Compound	Space group	Theory	Calculated smallest direct band-gap energy Eg,dir [eV]
ZnInO(BO3)	No. 62	hybrid DFT (HSE06)	3.81